Simulation summary

1. Ba5Tl2I2 in Cmce, orthorhombic: HSE06 with spin-orbit coupling difference between the direct and fundamental band gaps (HSE06+SOC) 0.10 eV, Eg(HSE06) − Eg(HSE06+SOC) 0.07 eV
2. SrBi2O6 in P-31m, trigonal: HSE06 with spin-orbit coupling difference between the direct and fundamental band gaps (HSE06+SOC) 0.13 eV, Eg(HSE06) − Eg(HSE06+SOC) -0.04 eV
3. TlZnScS3 in Cmcm, orthorhombic: HSE06 with spin-orbit coupling difference between the direct and fundamental band gaps (HSE06+SOC) 0.35 eV, Eg(HSE06) − Eg(HSE06+SOC) 0.15 eV
4. InVO4 in Cmcm: HSE06 with spin-orbit coupling difference between the direct and fundamental band gaps (HSE06+SOC) 0.00 eV, Eg(HSE06) − Eg(HSE06+SOC) 0.00 eV
5. Cu2HgSiS4 in Pmn2_1, orthorhombic: HSE06 with spin-orbit coupling difference between the direct and fundamental band gaps (HSE06+SOC) 0.00 eV, Eg(HSE06) − Eg(HSE06+SOC) 0.00 eV
6. AgBi3S5 in C2/m: HSE06 with spin-orbit coupling difference between the direct and fundamental band gaps (HSE06+SOC) 0.03 eV, Eg(HSE06) − Eg(HSE06+SOC) 0.48 eV
7. Bi2MgTiO6 in R3, rhombohedral: HSE06 with spin-orbit coupling difference between the direct and fundamental band gaps (HSE06+SOC) 0.07 eV, Eg(HSE06) − Eg(HSE06+SOC) 0.35 eV
8. Zn2Si2SbP3 in C2, monoclinic: HSE06 with spin-orbit coupling difference between the direct and fundamental band gaps (HSE06+SOC) 0.00 eV, Eg(HSE06) − Eg(HSE06+SOC) 0.05 eV
9. Cs2CuNbSe4 in Fddd, orthorhombic: HSE06 with spin-orbit coupling difference between the direct and fundamental band gaps (HSE06+SOC) 0.39 eV, Eg(HSE06) − Eg(HSE06+SOC) 0.05 eV
10. ScB3O6 in Ibam, orthorhombic: HSE06 with spin-orbit coupling difference between the direct and fundamental band gaps (HSE06+SOC) 0.00 eV, Eg(HSE06) − Eg(HSE06+SOC) 0.00 eV
11. clausthalite (PbSe): HSE06 with spin-orbit coupling difference between the direct and fundamental band gaps (HSE06+SOC) 0.00 eV, Eg(HSE06) − Eg(HSE06+SOC) 0.57 eV
12. CuIn3As2Se2 in P-4m2, tetragonal: HSE06 with spin-orbit coupling difference between the direct and fundamental band gaps (HSE06+SOC) 0.00 eV, Eg(HSE06) − Eg(HSE06+SOC) 0.09 eV
13. wurtz-stannite Cu2MgSiS4: HSE06 with spin-orbit coupling difference between the direct and fundamental band gaps (HSE06+SOC) 0.00 eV, Eg(HSE06) − Eg(HSE06+SOC) 0.00 eV
14. Ag3AsSe4 in I-42m, tetragonal: HSE06 with spin-orbit coupling difference between the direct and fundamental band gaps (HSE06+SOC) 0.00 eV, Eg(HSE06) − Eg(HSE06+SOC) 0.09 eV
15. chalcopyrite ZnSiAs2: HSE06 with spin-orbit coupling difference between the direct and fundamental band gaps (HSE06+SOC) 0.00 eV, Eg(HSE06) − Eg(HSE06+SOC) 0.07 eV
16. Zn3BeSe4 in P-43m, cubic: HSE06 with spin-orbit coupling difference between the direct and fundamental band gaps (HSE06+SOC) 0.00 eV, Eg(HSE06) − Eg(HSE06+SOC) 0.14 eV